Simulation summary

formula  space group  functional  volume [Å³ per atom]
Sr$_4$Au$_4$Bi$_3$Sb  P$\bar{4}$3m, No. 215  MACE-MPA-0 (machine-learned potential)  30.6
MgZn$_2$S$_3$  P$\bar{3}$m1, No. 164  MACE-MPA-0 (machine-learned potential)  16.9